compound, space group, system, method, remark, result
GaBe2CuTe4, "I-4, #82", -, HSE06, -, cell volume per atom 24.8 A^3/atom
Zn3MgAs3, "Imm2, #44", -, r²SCAN, -, compression modulus 62 GPa
Rh2SmGe2, "P4/nmm, #129", -, r²SCAN, 4f moments left out, net magnetization 0.00 Bohr magnetons per atom
MoTeF10, "P21, #4", -, r²SCAN+rVV10, -, cell volume per atom 14.5 A^3/atom
VLa3O7, "Pnma, #62", -, HSE06, -, calculated direct band gap 3.62 eV; calculated band gap in the presence of spin-orbit coupling 3.60 eV
Rh2Ce2O7(211) slab, "Fd-3m, #227", -, r²SCAN, may be polar, γ_surf 1.53 J m⁻²
SrIr8O20, P-421m, -, "r²SCAN, with faces that a learned potential relaxed and DFT didn't", -, formation energy of a 5 nm nanoparticle from MLIP-relaxed slabs (no DFT relaxation) -0.840 eV/atom
RhPd6Ag7Zn6, Cm, -, r²SCAN, -, modulus of rigidity 42 GPa; elastic modulus 114 GPa
Ba3Pb2O3, P4/nmm, -, HSE06, -, calculated band gap Eg 0.00 eV
Al4Ga6Zn3Ge3P16, "P-43n, #218", -, r²SCAN+rVV10, -, heat of formation -0.48 eV/atom
LuTaOs2, Fm-3m, (331) surface, r²SCAN+rVV10, -, γ_surf 3.04 J m⁻²
Ni2LaAs2, "Pnma, #62", -, r²SCAN, -, net magnetization 0.00 Bohr magnetons per atom
AlLaN2, "P3121, #152", -, r²SCAN+rVV10, -, heat of formation -1.65 eV/atom
Ga4Si3P3N13, "P-43n, #218", -, GGA-PBEsol, -, heat of formation -0.74 eV/atom
Li5Au6Al, P2/m, -, r²SCAN, -, density ρ 11.50 g/cm^3; formation energy with respect to competing phases 1 meV atom⁻¹; cohesive energy Ec 3.21 eV/atom; electronic density of states at the Fermi level N(EF) 0.25 per eV per atom
BeGdBO4, "P1, #1", -, r²SCAN, -, modulus of rigidity 95 GPa; elastic modulus 242 GPa
GeC11F24, "P1, #1", -, rev-vdW-DF2, -, net magnetization 0.00 Bohr magnetons per atom
TiSr2GeO6(100) slab, "P4/mmm, #123", -, r²SCAN, -, γ_surf 1.24 J m⁻²
Ta8N13, "Pm, #6", -, r²SCAN, -, cell volume per atom 12.9 A^3/atom
Ba3LiTeF5, "P4/nmm, #129", -, r²SCAN, -, net magnetization 0.00 Bohr magnetons per atom
Al7Ta4U2, "R-3m, #166", -, r²SCAN, -, cell volume per atom 17.6 A^3/atom
Ag7S4, "P21, #4", -, r²SCAN, -, density ρ 6.57 g/cm^3; formation energy with respect to competing phases 48 meV atom⁻¹; cohesive energy Ec 2.97 eV/atom; electronic density of states at the Fermi level N(EF) 0.42 per eV per atom
CuN2O6(010) slab, "Pmc21, #26", -, r²SCAN+U+rVV10, -, ionization energy 7.81 eV
ZrGe2Si, "Cmcm, #63", -, r²SCAN, -, compression modulus 114 GPa